Compound; Space group; Method; Result
TaPd4; I4/m, #87; PBEsol; "crystallographic density Dx 13.52 g/cm3; density of states at the Fermi level 0.86 per eV per atom"
TlBi; P-3m1; r2SCAN+rVV10; "crystallographic density Dx 10.26 g/cm3; cohesive energy of the solid 2.38 eV atom⁻¹; density of states at the Fermi level 0.293 per eV per atom"
LuScSbTe; Pmma, #51; r2SCAN; "crystallographic density Dx 7.17 g/cm3; energy relative to competing phases 14 meV/atom; cohesive energy of the solid 4.57 eV atom⁻¹; density of states at the Fermi level 0.44 per eV per atom"
Ag2HgGeSeS3; Cm; r2SCAN; "crystallographic density Dx 5.77 g/cm3; energy relative to competing phases 14 meV/atom; cohesive energy of the solid 2.96 eV atom⁻¹"